Compound; Case; Method; Remark; Result
α-cristobalite SiO2(101) with 4.9 Q³ silanols/nm²; "O atom (in C3H11AlNO3; bonded to H and O; accepting an H bond from O) of the adsorbed product of the step O-AlH2(NMe3)* + O3 → O-AlH(NMe3)(OOOH)* (earlier: AlH3(NMe3) binds at O-H and loses H as H2), coverage 0.61 per nm²"; r2SCAN ΔSCF on r2SCAN+rVV10 geometries; "its lab check passed, but had no case like this; the product may have lower forms; less sure, as electrons probably drifted into a level that the hole pulls down"; "O 1s binding energy (referenced to the vacuum level of the adsorbate-free surface, calibrated to one measured line) 540.48 eV; O 1s core-level shift with respect to the substrate line 2.51 eV; final-state contribution to the O 1s core-level shift relative to the substrate peak -0.02 eV"
aminated monoclinic HfO2(001), with 3.8 bridging NH2 and 3.8 bridging OH per nm²; "O atom (in C5HF6O2; bonded to C, and to Hf of the surface) of reacted hexafluoroacetylacetone (enol) (split into C5HF6O2 (on Hf) and H (on O)), coverage 0.95 per nm²"; HSE06 ΔSCF on r2SCAN+rVV10 geometries; "its lab check passed, but had no case like this; the surface is metastable, as it has a lower form; other products may be lower"; "O 1s binding energy (referenced to the vacuum level of the adsorbate-free surface, calibrated to one measured line) 536.32 eV; O 1s core-level shift with respect to the substrate line 1.62 eV"